DFT results

| crystal | symmetry | method | result | expt. |
|---|---|---|---|---|
| orthorhombic bismuth metasilicate | Cmc21 | Boltzmann equation in r2SCAN | relative coherence contribution to the lattice thermal conductivity at 300 K (BTE, r2SCAN) 23.25 %; lattice thermal conductivity anisotropy κ_max/κ_min at 300 K (r2SCAN) 3.02; smallest principal value of the lattice thermal conductivity tensor at 300 K calculated with the r²SCAN functional 1.04 W/(m K); r2SCAN average phonon linewidth-to-frequency ratio at 300 K 4.2 %; r2SCAN BTE lattice thermal conductivity at 300 K, averaged over x, y and z 1.96 W/(m K) | - |
| CaZn3O4 | Cm | Boltzmann equation in r2SCAN | relative coherence contribution to the lattice thermal conductivity at 300 K (BTE, r2SCAN) 2.23 %; lattice thermal conductivity anisotropy ratio κ_max/κ_min at 300 K (BTE, r2SCAN) 1.70; smallest principal value of the lattice thermal conductivity tensor at 300 K calculated with the r²SCAN functional 7.50 W/(m K); mean relative phonon linewidth at 300 K (BTE, r2SCAN) 1.71 %; r2SCAN BTE lattice thermal conductivity at 300 K, averaged over x, y and z 9.98 W/(m K) | - |
| LaTaN3 | P21/c | Boltzmann equation in r2SCAN | relative coherence contribution to the lattice thermal conductivity at 300 K (BTE, r2SCAN) 6.95 %; lattice thermal conductivity anisotropy ratio κ_max/κ_min at 300 K (BTE, r2SCAN) 1.46; minimum over directions of the lattice thermal conductivity κ_l at 300 K from r2SCAN Boltzmann transport 4.65 W/(m K); mean relative phonon linewidth at 300 K (BTE, r2SCAN) 1.59 %; r2SCAN BTE lattice thermal conductivity at 300 K, averaged over x, y and z 5.37 W/(m K) | - |
| perovskite calcium zirconium sulfide | Pnma | Boltzmann equation in r2SCAN+rVV10 | relative coherence contribution to the lattice thermal conductivity at 300 K (BTE, r2SCAN) 16.34 %; lattice thermal conductivity anisotropy ratio κ_max/κ_min at 300 K (BTE, r2SCAN) 1.11; minimum over directions of the lattice thermal conductivity κ_l at 300 K from r2SCAN Boltzmann transport 2.17 W/(m K); mean relative phonon linewidth at 300 K (BTE, r2SCAN) 2.93 %; r2SCAN BTE lattice thermal conductivity at 300 K, averaged over x, y and z 2.30 W/(m K) | - |
| AgCuInGaTe4 | I-4 | Boltzmann equation in r2SCAN | relative coherence contribution to the lattice thermal conductivity at 300 K (BTE, r2SCAN) 2.34 %; lattice thermal conductivity anisotropy ratio κ_max/κ_min at 300 K (BTE, r2SCAN) 1.07; minimum over directions of the lattice thermal conductivity κ_l at 300 K from r2SCAN Boltzmann transport 3.44 W/(m K); mean relative phonon linewidth at 300 K (BTE, r2SCAN) 2.07 %; r2SCAN BTE lattice thermal conductivity at 300 K, averaged over x, y and z 3.59 W/(m K); average lattice thermal conductivity at 300 K for a grain size of 50 nm (r2SCAN) 1.3 W/(m K) | - |
| CdInSbTe | R3m | Boltzmann equation in r2SCAN+rVV10 | relative coherence contribution to the lattice thermal conductivity at 300 K (BTE, r2SCAN) 1.00 %; lattice thermal conductivity anisotropy ratio κ_max/κ_min at 300 K (BTE, r2SCAN) 1.05; minimum over directions of the lattice thermal conductivity κ_l at 300 K from r2SCAN Boltzmann transport 5.27 W/(m K); mean relative phonon linewidth at 300 K (BTE, r2SCAN) 1.90 %; r2SCAN BTE lattice thermal conductivity at 300 K, averaged over x, y and z 5.45 W/(m K) | - |
| AgZn2InPo4 | I-42m | Boltzmann equation in r2SCAN | relative coherence contribution to the lattice thermal conductivity at 300 K (BTE, r2SCAN) 3.00 %; mean relative phonon linewidth at 300 K (BTE, r2SCAN) 2.20 % | - |
| ordered CdSnAs0.5P1.5 | C2 | Boltzmann equation in r2SCAN+rVV10 | relative coherence contribution to the lattice thermal conductivity at 300 K (BTE, r2SCAN) 0.43 %; ratio of the largest to the smallest principal lattice thermal conductivity at 300 K in r2SCAN with van der Waals interactions 1.14; lattice thermal conductivity along the least conductive direction at 300 K (dispersion-corrected r2SCAN) 11.18 W/(m K); mean relative phonon linewidth at 300 K (dispersion-corrected r2SCAN) 0.9 %; r2SCAN BTE lattice thermal conductivity at 300 K, averaged over x, y and z 11.94 W/(m K) | - |
| Sc2SeO6 | P212121 | Boltzmann equation in r2SCAN | relative coherence contribution to the lattice thermal conductivity at 300 K (BTE, r2SCAN) 11.56 %; lattice thermal conductivity anisotropy ratio κ_max/κ_min at 300 K (BTE, r2SCAN) 1.31; smallest principal value of the lattice thermal conductivity tensor at 300 K calculated with the r²SCAN functional 4.14 W/(m K); mean relative phonon linewidth at 300 K (BTE, r2SCAN) 1.61 %; r2SCAN BTE lattice thermal conductivity at 300 K, averaged over x, y and z 4.59 W/(m K) | - |
| Zr2TiO6 | P42/mnm | Boltzmann equation in r2SCAN | relative coherence contribution to the lattice thermal conductivity at 300 K (BTE, r2SCAN) 19.01 %; lattice thermal conductivity anisotropy ratio κ_max/κ_min at 300 K (BTE, r2SCAN) 1.12; minimum over directions of the lattice thermal conductivity κ_l at 300 K from r2SCAN Boltzmann transport 4.51 W/(m K); r2SCAN average phonon linewidth-to-frequency ratio at 300 K 5.0 %; average lattice thermal conductivity at 300 K (r2SCAN) 4.69 W/(m K) | - |
| Y3InN2 | P63/mmc | Boltzmann equation in r2SCAN | relative coherence contribution to the lattice thermal conductivity at 300 K (BTE, r2SCAN) 2.43 %; r2SCAN average phonon linewidth-to-frequency ratio at 300 K 2.0 % | - |
| kesterite CZTS | - | Boltzmann equation in r2SCAN | relative coherence contribution to the lattice thermal conductivity at 300 K (BTE, r2SCAN) 1.45 %; lattice thermal conductivity anisotropy ratio κ_max/κ_min at 300 K (BTE, r2SCAN) 1.03; minimum over directions of the lattice thermal conductivity κ_l at 300 K from r2SCAN Boltzmann transport 9.29 W/(m K); mean relative phonon linewidth at 300 K (BTE, r2SCAN) 2.09 %; r2SCAN BTE lattice thermal conductivity at 300 K, averaged over x, y and z 9.38 W/(m K) | thermal conductivity 4.72 W/(m K) (300 K) |
| ZnAlSbTe | R3m | Boltzmann equation in r2SCAN | relative coherence contribution to the lattice thermal conductivity at 300 K (BTE, r2SCAN) 0.26 %; lattice thermal conductivity anisotropy ratio κ_max/κ_min at 300 K (BTE, r2SCAN) 1.11; minimum over directions of the lattice thermal conductivity κ_l at 300 K from r2SCAN Boltzmann transport 14.41 W/(m K); mean relative phonon linewidth at 300 K (BTE, r2SCAN) 0.66 %; r2SCAN BTE lattice thermal conductivity at 300 K, averaged over x, y and z 15.49 W/(m K); average lattice thermal conductivity at 300 K for a grain size of 20 nm (r2SCAN) 3.31 W/(m K) | - |
| Y3InS6 | Cmc21 | Boltzmann equation in r2SCAN | relative coherence contribution to the lattice thermal conductivity at 300 K (BTE, r2SCAN) 8.44 %; lattice thermal conductivity anisotropy ratio κ_max/κ_min at 300 K (BTE, r2SCAN) 1.52; smallest principal value of the lattice thermal conductivity tensor at 300 K calculated with the r²SCAN functional 2.21 W/(m K); mean relative phonon linewidth at 300 K (BTE, r2SCAN) 1.68 %; r2SCAN BTE lattice thermal conductivity at 300 K, averaged over x, y and z 2.85 W/(m K) | - |
| ordered In0.75Ga0.25P | P-43m | Boltzmann equation in r2SCAN | relative coherence contribution to the lattice thermal conductivity at 300 K (BTE, r2SCAN) 0.00 %; lattice thermal conductivity anisotropy ratio κ_max/κ_min at 300 K (BTE, r2SCAN) 1.00; minimum over directions of the lattice thermal conductivity κ_l at 300 K from r2SCAN Boltzmann transport 48.95 W/(m K); mean relative phonon linewidth at 300 K (BTE, r2SCAN) 0.30 %; r2SCAN BTE lattice thermal conductivity at 300 K, averaged over x, y and z 48.95 W/(m K) | - |
| hexagonal YGaO3 | P63cm | Boltzmann equation in r2SCAN | relative coherence contribution to the lattice thermal conductivity at 300 K (BTE, r2SCAN) 6.83 %; lattice thermal conductivity anisotropy ratio κ_max/κ_min at 300 K (BTE, r2SCAN) 1.54; minimum over directions of the lattice thermal conductivity κ_l at 300 K from r2SCAN Boltzmann transport 9.55 W/(m K); mean relative phonon linewidth at 300 K (BTE, r2SCAN) 2.78 %; average lattice thermal conductivity at 300 K (r2SCAN) 11.3 W/(m K) | - |
| TlTiSbO6 | P312 | Boltzmann equation in r2SCAN | relative coherence contribution to the lattice thermal conductivity at 300 K (BTE, r2SCAN) 4.08 %; lattice thermal conductivity anisotropy ratio κ_max/κ_min at 300 K (BTE, r2SCAN) 1.10; minimum over directions of the lattice thermal conductivity κ_l at 300 K from r2SCAN Boltzmann transport 6.04 W/(m K); mean relative phonon linewidth at 300 K (BTE, r2SCAN) 1.82 %; r2SCAN BTE lattice thermal conductivity at 300 K, averaged over x, y and z 6.46 W/(m K); average lattice thermal conductivity at 300 K for a grain size of 20 nm (r2SCAN) 2.87 W/(m K) | - |
| SrCu3Se3 | R-3 | Boltzmann equation in r2SCAN+rVV10 | relative coherence contribution to the lattice thermal conductivity at 300 K (BTE, r2SCAN) 17.20 %; mean relative phonon linewidth at 300 K (BTE, r2SCAN) 5.23 % | - |
| chalcopyrite cadmium tin phosphide | - | Boltzmann equation in r2SCAN+rVV10 | relative coherence contribution to the lattice thermal conductivity at 300 K (BTE, r2SCAN) 0.60 %; lattice thermal conductivity anisotropy ratio κ_max/κ_min at 300 K (BTE, r2SCAN) 1.02; minimum over directions of the lattice thermal conductivity κ_l at 300 K from r2SCAN Boltzmann transport 16.71 W/(m K); mean relative phonon linewidth at 300 K (BTE, r2SCAN) 0.48 %; r2SCAN BTE lattice thermal conductivity at 300 K, averaged over x, y and z 16.80 W/(m K) | thermal conductivity 14 W/(m K) (chalcopyrite, 300 K) |
| silicon disulfide | P21/c | Boltzmann equation in r2SCAN+D4 | relative coherence contribution to the lattice thermal conductivity at 300 K (BTE, r2SCAN) 2.00 %; r2SCAN BTE lattice thermal conductivity at 300 K, averaged over x, y and z 4.62 W/(m K); mean relative phonon linewidth at 300 K (dispersion-corrected r2SCAN) 0.8 %; minimum over directions of the lattice thermal conductivity κ_l at 300 K from r2SCAN Boltzmann transport 1.10 W/(m K); ratio of the largest to the smallest principal lattice thermal conductivity at 300 K in r2SCAN with van der Waals interactions 7.22 | - |
| CrTeBr | Pmmn | Boltzmann equation in r2SCAN+rVV10 | relative coherence contribution to the lattice thermal conductivity at 300 K (BTE, r2SCAN) 0.59 %; mean relative phonon linewidth at 300 K (dispersion-corrected r2SCAN) 1.1 % | - |
| Cd5Te4S | Imm2 | Boltzmann equation in r2SCAN+rVV10 | relative coherence contribution to the lattice thermal conductivity at 300 K (BTE, r2SCAN) 4.05 %; ratio of the largest to the smallest principal lattice thermal conductivity at 300 K in r2SCAN with van der Waals interactions 1.26; lattice thermal conductivity along the least conductive direction at 300 K (dispersion-corrected r2SCAN) 2.57 W/(m K); mean relative phonon linewidth at 300 K (dispersion-corrected r2SCAN) 2.6 %; r2SCAN BTE lattice thermal conductivity at 300 K, averaged over x, y and z 2.94 W/(m K) | - |
| Mg2Al2S5 | P-3m1 | Boltzmann equation in r2SCAN+rVV10 | relative coherence contribution to the lattice thermal conductivity at 300 K (BTE, r2SCAN) 1.69 %; lattice thermal conductivity anisotropy ratio κ_max/κ_min at 300 K (BTE, r2SCAN) 10.52; minimum over directions of the lattice thermal conductivity κ_l at 300 K from r2SCAN Boltzmann transport 1.46 W/(m K); mean relative phonon linewidth at 300 K (BTE, r2SCAN) 1.25 %; mean lattice contribution to the thermal conductivity at 300 K in r2SCAN (r2SCAN+vdW for layered and chain materials) 10.74 W/(m K) | - |
| ordered ZnTe0.5S0.5 | Cm | Boltzmann equation in r2SCAN+rVV10 | relative coherence contribution to the lattice thermal conductivity at 300 K (BTE, r2SCAN) 1.00 %; lattice thermal conductivity anisotropy ratio κ_max/κ_min at 300 K (BTE, r2SCAN) 1.29; minimum over directions of the lattice thermal conductivity κ_l at 300 K from r2SCAN Boltzmann transport 9.69 W/(m K); mean relative phonon linewidth at 300 K (BTE, r2SCAN) 1.50 %; r2SCAN BTE lattice thermal conductivity at 300 K, averaged over x, y and z 11.03 W/(m K) | - |